DFT results

compound & symmetry & theory & reflectance (450 nm) [%] & reflectance (550 nm) [%] & reflectance (633 nm) [%] & reflectance (650 nm) [%] \\
\hline
AgAuIn2 & Amm2 & r2SCAN & 81 & 81 & 80 & 80 \\
orthorhombic calcium monosilicide & Cmcm & r2SCAN & 43 & 39 & 36 & 36 \\